Computed values

compound; space group; case; method; remark; double donor level (+/2+) above E_v [eV]; double donor level (+/2+) below E_c [eV]; donor level (0/+) above E_v [eV]; donor ionization energy (0/+) [eV]
Sr2GeSe4; Ama2; Se vacancy, site 8c at 0.06 0.28 0.14; DD-RSH-CAM; further charges may be stable; 1.20; 2.09; 1.32; 1.97